C12H12AgCuN3O7 in P-1 / r²SCAN+rVV10 / effective density of valence states at 300 K: 3.2e+20 per cm³ / distance to the next valence band of its spin: 0.03 eV / distance to the valence top of the other spin: 0.13 eV
UNpCl6 in R-3 / r²SCAN+U / effective density of valence states at 300 K: 2.9e+21 per cm³ / distance to the next valence band of its spin: 0.00 eV
In3NpF7 in Cm / r²SCAN / effective density of valence states at 300 K: 1.1e+20 per cm³ / distance to the next valence band of its spin: 0.01 eV / distance to the valence top of the other spin: 0.07 eV
K3AcNp2Se6 in C2/m / r²SCAN+rVV10 / effective density of valence states at 300 K: 2.8e+19 per cm³ / distance to the next valence band of its spin: 0.05 eV / distance to the valence top of the other spin: 1.64 eV
PbPu(HF2)2F4 in C2/m / r²SCAN / effective density of valence states at 300 K: 3.9e+20 per cm³ / distance to the next valence band of its spin: 0.33 eV / distance to the valence top of the other spin: 0.85 eV
Rb2SrUSe4 in P2/m / r²SCAN+rVV10 / effective density of valence states at 300 K: 8.8e+19 per cm³ / distance to the next valence band of its spin: 0.31 eV / distance to the valence top of the other spin: 1.04 eV
AmBrCl in Pnma / r²SCAN+rVV10 / effective density of valence states at 300 K: 1.6e+21 per cm³ / distance to the next valence band of its spin: 0.00 eV
K4PaO5 in P-1 / r²SCAN / effective density of valence states at 300 K: 4.9e+20 per cm³ / distance to the next valence band of its spin: 0.02 eV / distance to the valence top of the other spin: 0.16 eV
NpP2O7 in Pa-3 / r²SCAN / effective density of valence states at 300 K: 3.5e+20 per cm³ / distance to the next valence band of its spin: 0.00 eV / distance to the valence top of the other spin: 1.67 eV
KCr5Se8 in C2/m / r²SCAN / effective density of valence states at 300 K: 6.4e+19 per cm³ / distance to the next valence band of its spin: 0.05 eV / distance to the valence top of the other spin: 0.31 eV
KNa2GdI6 in C2 / r²SCAN+rVV10 / effective density of valence states at 300 K: 7.2e+19 per cm³ / distance to the next valence band of its spin: 0.01 eV / distance to the valence top of the other spin: 0.08 eV
CoOF3 in C2/m / r²SCAN+U+rVV10 / effective density of valence states at 300 K: 2e+21 per cm³ / distance to the next valence band of its spin: 0.02 eV
Na2AcPuSe4 in P2/m / r²SCAN+rVV10 / effective density of valence states at 300 K: 1e+20 per cm³ / distance to the next valence band of its spin: 0.02 eV / distance to the valence top of the other spin: 1.09 eV
NaCoH2BP2O9 in P2_1/c / r²SCAN+U / effective density of valence states at 300 K: 5.7e+20 per cm³ / distance to the next valence band of its spin: 0.00 eV / distance to the valence top of the other spin: 0.51 eV
Mg5Ti13O30 in Cm / r²SCAN+U / effective density of valence states at 300 K: 4e+20 per cm³ / distance to the next valence band of its spin: 0.00 eV
CsMo(AsO4)2 in P-1 / r²SCAN+U / effective density of valence states at 300 K: 4.1e+20 per cm³ / distance to the next valence band of its spin: 1.05 eV / distance to the valence top of the other spin: 1.13 eV
V2MoSe4S2 in P3m1 / r²SCAN+rVV10 / effective density of valence states at 300 K: 2.1e+19 per cm³ / distance to the next valence band of its spin: 0.20 eV / distance to the valence top of the other spin: 0.05 eV
Tl2HgUCl6 in P1 / r²SCAN+U / effective density of valence states at 300 K: 7.3e+20 per cm³ / distance to the next valence band of its spin: 0.01 eV / distance to the valence top of the other spin: 0.37 eV
Fr2NiBr5 in I4mm / r²SCAN+U+rVV10 / effective density of valence states at 300 K: 1.4e+20 per cm³ / distance to the next valence band of its spin: 0.00 eV / distance to the valence top of the other spin: 0.04 eV
Li2CdMoF8 in C2/m / r²SCAN+U / effective density of valence states at 300 K: 4.9e+20 per cm³ / distance to the next valence band of its spin: 0.45 eV / distance to the valence top of the other spin: 1.56 eV
Rb6Cu2O5 in Cm / r²SCAN / effective density of valence states at 300 K: 8.4e+20 per cm³ / distance to the next valence band of its spin: 0.00 eV / distance to the valence top of the other spin: 0.05 eV
V3O7 in Pmmn / r²SCAN+U+rVV10 / effective density of valence states at 300 K: 1.3e+21 per cm³ / distance to the next valence band of its spin: 0.00 eV / distance to the valence top of the other spin: 1.67 eV
Th4UO10 in R-3m / r²SCAN+U / effective density of valence states at 300 K: 4.1e+20 per cm³ / distance to the next valence band of its spin: 0.13 eV / distance to the valence top of the other spin: 2.25 eV
Tl2MnCl5 in Cm / r²SCAN+U+rVV10 / effective density of valence states at 300 K: 6.5e+19 per cm³ / distance to the next valence band of its spin: 0.46 eV / distance to the valence top of the other spin: 0.58 eV